DFT results

Formula, Space group, System, Functional, Remark, Result
CN2Nb3, R32, -, LDA (VWN), -, average DOS within approximately ±0.2 eV of the Fermi level 0.424 states/eV per atom
FeMoTi2, P2/m, +1% uniaxial strain along [001], DFT-PBE, -, average DOS within approximately ±0.2 eV of the Fermi level 1.129 states/eV per atom; Fermi velocity averaged over the Fermi surface 3.109 10⁵ m/s; near-E_F spin polarization -1.74 %; maximum site-projected spin moment 1.015 μ_B; ΔE vs. the undeformed cell 0.545 meV atom⁻¹; axial stress under uniaxial loading (tensile positive) 1.212 GPa
AlCuIn, F-43m, on the lattice of AuInAl, DFT-PBE, -, average DOS within approximately ±0.2 eV of the Fermi level 0.383 states/eV per atom; Fermi velocity averaged over the Fermi surface 11.38 10⁵ m/s
HfN3NbW, Imm2, at 16 GPa, DFT-PBEsol, -, average DOS within approximately ±0.2 eV of the Fermi level 0.376 states/eV per atom
Ge2SbAuTe5, P3m1, -2% biaxial strain in the (0001) plane, DFT (LDA), -, average DOS within approximately ±0.2 eV of the Fermi level 0.612 states/eV per atom
fcc gold, -, at 4 GPa, PW91, -, average DOS within approximately ±0.2 eV of the Fermi level 0.288 states/eV per atom; Fermi velocity averaged over the Fermi surface 13.41 10⁵ m/s
A15 SnV3, -, -, LDA (VWN), -, average DOS within approximately ±0.2 eV of the Fermi level 1.513 states/eV per atom
PtTe, R-3m, -, rev-vdW-DF2, -, average DOS within approximately ±0.2 eV of the Fermi level 0.487 states/eV per atom; Fermi velocity averaged over the Fermi surface 7.723 10⁵ m/s
TaW2, Fmmm, -, SCAN, -, average DOS within approximately ±0.2 eV of the Fermi level 0.426 states/eV per atom; Fermi velocity averaged over the Fermi surface 8.199 10⁵ m/s
hexagonal InNi2, P6_3/mmc, at 16 GPa, DFT-PBE, "doubtful: the average over energy may be far from the value at the Fermi level itself, and can even change the other way", average DOS within approximately ±0.2 eV of the Fermi level 0.588 states/eV per atom
CN2Nb4Ta2, C2, +1% uniaxial strain along [001], DFT-PBE, -, average DOS within approximately ±0.2 eV of the Fermi level 0.335 states/eV per atom; ΔE vs. the undeformed cell 1.400 meV atom⁻¹; axial stress under uniaxial loading (tensile positive) 3.462 GPa
Co4HfZrSi4, C2/m, -, DFT-r2SCAN, -, average DOS within approximately ±0.2 eV of the Fermi level 0.478 states/eV per atom